DFT results

KGeTaO5 in C2/c by v2-sregTM -> hole mass (harmonic mean over directions) 2.438 m_e
Hf2AlN in P6_3/mmc, in the unit cell of Ti2AlN by DFT-PBEsol -> resistivity at 300 K 13.9 μΩ cm
BaCo2Si2 in I4/mmm by DFT-PBEsol -> lowest optical phonon at the zone centre (negative if imaginary) 119.5 cm⁻¹, resistivity from phonons at 300 K (in the basal plane) 26.61 μΩ cm, resistivity from phonons at 300 K (along c) 13.05 μΩ cm, electron-phonon coupling constant λ 0.175, electrons' mean free path at 300 K 12.72 nm
TiSi2C3 in P3m1 by DFT-PBEsol (remark: doubtful) -> static dielectric constant 16.9